compound & space group & method & result & lab value \\
\hline
CuAuAs2Te2 & Cc & hybrid DFT (HSE06) & theoretical least direct gap 0.88 eV & - \\
Nb3O7F & Cm & hybrid DFT (HSE06) & theoretical least direct gap 3.53 eV; density 4.28 g/cm³; energy above competing phases 59 meV/atom & Nb3O7F (orthorhombic, Cmmm): density = 4.37 g/cm³ (calculated from X-ray cell) \\